Simulation summary

Q: What does optB88-vdW//rev-vdW-DF2 give for the reaction Ru(CH2CHCHCH2)(PhEt)* → Ru(CH2CHCCH2)(PhEt)* + H* on Ru(10-15) precovered with 1.2 PhEt per nm² (1.69 nm² cell, PhEt: ethylbenzene) (remark: the same calculation in rev-vdW-DF2 missed its lab check on clean surfaces' barriers; an adsorbate's ring lies on the surface, and has nearly left its metal)?
A: The barrier height from the adsorbed reactant to the transition state is 0.77 eV.

Task: estimate the HSE06-D3(BJ)//r2SCAN+rVV10 with a ωB97M-V cluster correction result for the reaction Si-O-H* + SiH(NMe2)3 → Si-O-SiH(NMe2)2* + HNMe2 (next cycle's ligand exchange; following O-H* + SiCl4 → O-SiCl3* + HCl and then O-SiCl3* + H2O → O-SiCl2(OH)* + HCl and then O-SiCl2(OH)* + H2O → O-SiCl(OH)2* + HCl and then O-SiCl(OH)2* + H2O → O-Si(OH)3* + HCl; the grafted Si is bonded to one O of the surface) on α-cristobalite SiO2(101) surface with 4.9 single silanol groups/nm² (in-plane supercell area of 1.63 nm²) (remark: r2SCAN+rVV10 missed its lab check on barriers).
Answer: energy barrier relative to the adsorbed reactants 0.72 eV, barrier height measured from the separated reactants -0.47 eV, reverse activation energy relative to the adsorbed products 0.84 eV and overall activation energy (maximum energy increase from any state to any later state, including desorption) 0.72 eV

Task: estimate the r2SCAN on r2SCAN+rVV10 geometries result for a surface F atom (bonded to Al; 0.1 Å below the adsorbate-free surface's top heavy atom; one of 4 alike) beside intact adsorbed acetic acid on AlN(0001) with 0.75 F per top-layer Al atom (surface coverage 1.00 nm⁻²) (remark: the slab has an unscreened polarization field; a bond of the surface opens).
Answer: ground-state Bader charge of F -0.85 e, atoms-in-molecules (AIM) charge on F with the core vacancy present and its charge counted -0.01 e and spread of the F 1s initial-state shifts across like atoms (highest minus lowest) 0.27 eV

Q: What does RPBE + harmonic transition-state theory on rescaled r2SCAN geometries and vibrations give for B diffusing interstitially in trigonal CTa2 [P-3m1, #164] (along [001], the slowest diffusion direction) (remark: not checked against measurements; one saddle of the network is mostly a move of host atoms, with an assumed prefactor; a lower path may have been missed)?
A: The log₁₀ D (D in m²/s) at 100 °C is -54.6, the log₁₀ D (D in m²/s) at 400 °C is -33.0, the log₁₀ D (D in m²/s) at 800 °C is -23.1, the effective activation energy of diffusivity, −k_B d(ln D)/d(1/T), at 400 °C is 3.57 eV and the log10 D_0 (D_0 in m²/s, T = 400 °C) is -6.3.

Q: What does HSE06 on r2SCAN geometries give for a Zn atom (bonded to 4 O at 1.89 to 2.03 Å) in a-GaZnO (Ga:Zn = 1:5) (pristine, quenched model 6) (remark: such values missed their lab check; a learned potential made the glass)?
A: The ⁶⁷Zn quadrupole coupling C_Q (eQV_zz/h) is -23.1 MHz.

Q: What does r2SCAN meta-GGA give for diamond (Fd-3m) with In on 3.12% of the C sites (5.5×10²¹ cm⁻³) (periodic array of neutral dopants, at the undoped r2SCAN lattice, no spin-orbit coupling) (remark: not checked against measurements; its carriers are neither clearly free nor bound)?
A: The dopant-induced CB edge shift (host-core reference) is 0.183 eV, the spectral weight retained by the conduction band edge is 75 % and the percentage contribution of indium to the conduction band minimum (CBM) is 6.0 %.

Q: What does RPBE//r2SCAN+rVV10 give for the reaction C2H5* + H* → C2H6(g) (recombinative desorption) at the two atoms of one dimer (Ga-C2H5 and As-H) on otherwise clean GaAs(001) c(4×4)α (dimer in the middle position of its block, in-plane cell area 1.28 nm²) (remark: r2SCAN+rVV10 missed its lab check on barriers; the surface rearranged as it relaxed)?
A: The activation barrier is 1.39 eV and the reverse activation energy from the adsorbed products is 2.00 eV.

Q: What does r2SCAN meta-GGA give for a substitutional Ca impurity at the Ga site complexed with a substitutional Be impurity at the Ga site in wurtzite GaN [P63mc, #186] (spin magnetic moments of 1 and 0 μB in charge states -1 and -2, respectively) (remark: the pair isn't bound at some charges; such values missed their lab check)?
A: The reorganisation energy λ for q = -1, starting at the q = -2 equilibrium geometry is 0.44 eV, the Huang–Rhys factor in charge state -1, starting from the geometry of charge state -2 is 10, the effective vibrational energy ħΩ of the charge -1 state along the -1/-2 configuration coordinate is 35 meV, the reorganisation energy λ for q = -2, starting at the q = -1 equilibrium geometry is 0.59 eV, the Huang–Rhys factor in charge state -2, starting from the geometry of charge state -1 is 13 and the effective vibrational energy ħΩ of the charge -2 state along the -1/-2 configuration coordinate is 39 meV.

Task: estimate the r2SCAN+rVV10 with spin–orbit coupling result for F on S's site in free-standing monolayer WS2 (2H) under 4% biaxial tension (remark: such values missed their lab check).
Answer: (+1/0) CTL above the VBM 0.30 eV, (+1/0) CTL below the CBM 0.68 eV and (+1/0) transition level referenced to vacuum -5.37 eV

Q: What does rev-vdW-DF2//r2SCAN+rVV10 give for the ligand transfer F* + AlCl(CH3)2 → CH3* + AlFCl(CH3), which hands CH3 to a top In atom (originally bonded to 3 O and 3 F; already with 2 CH3 in place of as many F; already 2.7 Å from its original site) on F-terminated bixbyite In2O3(111) (3.4 F nm⁻²) (surface area of 1.78 nm² per cell) (remark: not checked against measurements; other bonds change too)?
A: The ΔE_r from isolated reactants to desorbed products is -0.16 eV, the ΔE from separated reactants to adsorbed products, prior to desorption is -1.96 eV and the ΔE_des of the gaseous product is 1.80 eV.

Q: What does HSE06 ΔSCF on r2SCAN+rVV10 geometries give for a C atom (in a molecule with no bond to the surface; bonded to N and 2 C; C-N 1.36 Å, C-C 1.39 to 1.41 Å) of intact adsorbed benzotriazole on Si(100)-(2×1), with one OH and one H on each dimer, and every OH on the same side of the row (coverage 0.85 per nm²) (remark: its lab check passed, but had no case like this; the surface is metastable, as it has a lower form)?
A: The BE(C 1s) relative to E_vac of the surface prior to adsorption (single-line experimental calibration) is 291.32 eV.

Task: estimate the RPBE ΔSCF on r2SCAN+rVV10 geometries result for a Cl atom (in Cl4W; bonded to W) of the adsorbed product of the step WCl5 → WCl4* + Cl* on bare Ir(111) (coverage 0.98 per nm²) (remark: its lab check passed, but had no case like this; the product may have lower forms).
Answer: binding energy of the Cl 2p3/2 photoemission line (zero at the Fermi level, calibrated using one measured line) 198.24 eV

Q: What does HSE06 hybrid DFT give for interstitial H near the β-Ga2O3(-201)/a-SiO2 interface (5.2 Å into the β-Ga2O3 from interface 2, bonded to 1 O at charge +1, bonded to 2 Ga at charge -1) (remark: one site in one model; its depth differs with its charge; this method missed its lab check)?
A: The (+1/-1) defect level above E_V of β-Ga2O3 is 3.96 eV, the transition level below conduction band of β-Ga2O3 (+1/-1) is 0.24 eV, the (+1/-1) charge transition level above the VBM of amorphous SiO2 is 4.36 eV and the separation between the amorphous SiO2 conduction-band edge and the +1/-1 trap level, E_C − E_t is 3.12 eV.

Q: What does rev-vdW-DF2 give for the band of the bend of OH bonded to two Hf (the highest in wavenumber of 3 such; one mode per cell) at the reacting site after the step O-H* + HfBr4 → O-HfBr3* + HBr on hydroxylated (-111) surface of monoclinic HfO2 with 2.3 terminal OH/nm² and 2.3 bridging OH/nm² (in-plane cell area of 1.3 nm²) (remark: not checked against measurements; the product may have lower forms)?
A: The infrared intensity per cell for polarization perpendicular to the surface is 0.5 km/mol.

Q: What does PBEsol on HSE06 geometries give for a substitutional Mg impurity at the Al site complexed with a substitutional Ge impurity at the Al site in alpha-Al2O3 (charge +1, spin 1/2, about C1 symmetry, nucleus: Mg with 6 O at 1.93 to 2.11 Å, part of the defect, 2.01 Å from the atom with the most spin) (remark: HSE06, which gave the structure, may spread the hole too far; the isotropic part lacks core polarization)?
A: The ²⁵Mg isotropic hyperfine coupling constant is 1.79 MHz and the b(²⁵Mg) = (A∥ − a)/2 is -0.34 MHz.

Q: What does r2SCAN+rVV10 give for a polar o-phase (Pca21) ZrO2 (001) film with 5 layers of metal ions and vacuum on both sides (bulk P ∥ c, clean slab, +/− faces set by P as cut) (remark: not checked against measurements; the film left that phase as it relaxed, and what it became depends on the search)?
A: The effective coordination number (ECN) in cation layer 4, counting from the positively polarised face is 5.7.

Task: estimate the HISS result for a near-interfacial V_Si center in a HfSiO4-on-Si(001) stack (d = 1.8 Å into Si, interface 1, upper Si (001)/HfSiO4, 4 Si neighbours bonded to the site, E_F = VBM(Si), referenced to Si) (remark: one site in one model; a nearby site is lower; a lower state of another sort isn't counted; the defect moves or rebonds away from this site; its rebonding leaves an atom further out short of a bond; not converged with the cell's size; not checked against measurements).
Answer: defect formation energy E_f for q = -1 4.34 eV

Q: What does DFT (PBEsol) give for Ge grain-boundary diffusion in fcc Rh along the Σ5 (210)[001] symmetric tilt boundary (remark: the same calculation in r2SCAN missed its lab check)?
A: The Q along [001] (formation + migration) is 1.84 eV.

Task: estimate the r2SCAN+rVV10 result for antipolar o-ZrO2 (Pbca) with 6.25% of cation sites occupied by La and 6.25% by Ta (epitaxial constraint: polar phase (001), biaxial strain 0%, orientation of lowest energy for this phase, 1 SQS, Zr28La2Ta2O64) (remark: not checked against measurements).
Answer: ΔE relative to the polar Pca2_1 film -13.0 meV per formula unit

Q: What does transition-state theory on rev-vdW-DF2//r2SCAN+rVV10 give for the reaction CH3Cl(g) → CH3* + Cl* (dissociative adsorption; CH3 goes to the C atom and Cl to the Si atom) at two bonded surface atoms (bare Si and bare C) on 4H-SiC(11-20) passivated with hydrogen except at the sites involved (in-plane supercell area of 1.07 nm²) (remark: r2SCAN+rVV10 missed its lab check on barriers)?
A: The log10(r/s⁻¹) per free site from the gas at 1 Torr and 1100 °C is 3.2, the log10(r/s⁻¹) per free site from the gas at 1 Torr and 1350 °C is 3.3, the log10(r/s⁻¹) per free site from the gas at 1 Torr and 1600 °C is 3.5, the log10 of the rate constant (s⁻¹) for reaction from the adsorbed state at 1100 °C is 11.4, the log10 of the rate constant (s⁻¹) for reaction from the adsorbed state at 1350 °C is 11.8 and the log10 of the rate constant (s⁻¹) for reaction from the adsorbed state at 1600 °C is 12.1.

Task: estimate the r2SCAN meta-GGA result for a substitutional B impurity at the P site in cubic ordered Ga0.75Al0.25P [P-43m, #215] (ordered phase of the alloy) (remark: the spin is unsure).
Answer: number of unpaired electrons (q = 0) 2, number of unpaired electrons (q = -1) 1, number of unpaired electrons (q = -2) 0.0, μ_B in the PAW sphere at defect charge state q = 0 0.40 μB and μ_B in the PAW sphere at defect charge state q = -1 0.21 μB

Task: estimate the HSE06 hybrid DFT result for a substitutional Y impurity at the Zr site complexed with a substitutional F impurity at the O site in zircon-type O4SiZr (charge +1, spin 1/2, about C1 symmetry, nucleus: Zr with 8 O at 2.07 to 2.31 Å, 2.2 Å from the atom with the most spin).
Answer: e²qQ/h (⁹¹Zr) -16.7 MHz, asymmetry parameter η 0.22, spin-up minus spin-down electron count in the atom's Voronoi cell -0.014 electrons, s contribution to the site's PAW-sphere spin magnetisation -0.002 electrons, site-projected net spin of p character (PAW sphere) -0.001 electrons and d contribution to the site's PAW-sphere spin magnetisation -0.010 electrons

Q: What does DFT (PBEsol) give for tetragonal (P42/nmc) ZrO2 with N on 1.56% of the anion sites and F on 1.56% of the anion sites (stress-free, Zr32O62NF cell) (remark: the same calculation in r2SCAN+rVV10 missed its lab check)?
A: The relative energy (polar Pca2_1 phase = 0) is 30.6 meV per formula unit.

Task: estimate the r2SCAN+rVV10 result for wurtzite-type AlN with zinc substituted on 12.5% and germanium on 12.5% of the cation sites (zero stress, single Al36Zn6Ge6N48 SQS, homogeneous polarization switching via the nonpolar h-BN-like phase) (remark: this method missed its lab check; real films switch at far lower fields).
Answer: forward-switching intrinsic E_c, from the steepest gradient of the energy–polarization path 36.4 MV/cm and intrinsic coercive field for backward switching, from the steepest slope of the energy path 35.7 MV/cm

Q: What does harmonic transition-state theory on optB88-vdW//rev-vdW-DF2 give for the reaction SiCl3OH* → SiCl3* + OH* on Si-terminated Mo3Si(110) precovered with 11.8 O per nm² (1.35 nm² cell) (remark: the same calculation in rev-vdW-DF2 missed its lab check on clean surfaces' barriers; the layer has a lower arrangement that the search missed; the surface itself rearranges; only an estimate, as no saddle converged)?
A: The log10 of the reactive sticking coefficient at 300 °C, neglecting site blocking by the layer is -12.9.

Q: What does HSE06 on r2SCAN geometries give for an O atom (bonded to 4 Zn; 3.33 Å from the defect) at an O vacancy (charge +2; the missing O was bonded to 4 Zn; nearest metals Zn at 2.0 Å, Zn at 2.1 Å, Zn at 2.3 Å, Zn at 2.5 Å and Zn at 3.3 Å) in a-InZnO (In:Zn = 1:5) (remark: such values missed their lab check; a learned potential made the glass; includes a lasting rearrangement of the glass; the sign means little, as η is near 1)?
A: The ¹⁷O NMR quadrupolar coupling parameter C_Q is -3.01 MHz.

Q: What does r2SCAN meta-GGA give for an In atom (bonded to 6 O; 3.09 Å from the defect) at interstitial H (charge -1; as H on metal; nearest metals In at 1.8 Å, In at 3.1 Å, In at 3.4 Å, In at 3.5 Å and In at 3.5 Å) in amorphous InGaZnO_x (In/Ga/Zn molar ratio 4/1/1) (remark: not checked against measurements; a learned potential made the glass; usually not the lowest form at this charge; without the cell's charged background, about 0.2 eV higher per unit of positive charge; with the core hole its sign may differ)?
A: The initial-state In 1s core-level shift (CLS) from the mean In binding energy in the defect-free film is 0.15 eV and the initial-state In 1s core-level binding energy shift relative to the same atom in the defect-free structure is 0.07 eV.

Task: estimate the LAK on r2SCAN geometries result for InSb (F-43m) with Sn on 3.12% of the Sb sites (4.5×10²⁰ cm⁻³) (periodic array of neutral dopants, at the undoped r2SCAN+rVV10 lattice, no spin-orbit coupling) (remark: not checked against measurements).
Answer: doped-to-undoped band velocity ratio at the Fermi surface, corrected for supercell band folding 1.01, retained spectral weight (unfolded band, Fermi surface) 89 %, Sn contribution to the band at the Fermi level 6.1 % and band weight on replaced host atom (undoped, at FS) 2.4 %

Q: What does HSE06 hybrid DFT give for an O monovacancy complexed with a substitutional Y impurity at the Hf site in hafnon (HfO4Si) (charge 0, spin 1/2, about Cs symmetry, nucleus: Si with 3 O at 1.61 to 1.62 Å, with the most spin) (remark: this charge is never the stable one)?
A: The spin-up minus spin-down electron count in the atom's Voronoi cell is 0.554 electrons, the s contribution to the site's PAW-sphere spin magnetisation is 0.062 electrons, the site-projected net spin of p character (PAW sphere) is 0.120 electrons and the d contribution to the site's PAW-sphere spin magnetisation is 0.026 electrons.

Q: What does r2SCAN+rVV10 give for a C atom (bonded to 3 H and C) of intact adsorbed C2H5 on clean Cu(111) (surface coverage 1.14 nm⁻²)?
A: The d_min(C–H) is 1.09 angstrom, the longest C–H bond length is 1.10 angstrom, the d(C–C) is 1.54 angstrom and the height above the topmost non-hydrogen atom of the adsorbate-free surface is 2.7 angstrom.

Q: What does PW6B95-D3(BJ)//ωB97X-D3(BJ) give for the gas-phase conversion of GeH4 to GeH3NHC(CH3)3 via protonolysis by (CH3)3CNH2 with release of H2?
A: The enthalpy change from reactants to products at 298 K is 13.7 kJ/mol.

Task: estimate the DFT (PBEsol) result for randomly distributed Zn_W substitutional defects in cubic W [Im-3m, #229] (defect-to-lattice-site ratio 12.0:100).
Answer: g(E_F), electronic density of states per atom at the Fermi level 0.50 states/(eV atom)